Calculated properties

crystal & space group & method & bulk modulus B [GPa] \\
\hline
Ru$_2$Zr$_2$AsP & P$\bar{6}$ & MACE-MPA-0 (machine-learned potential) & 220 \\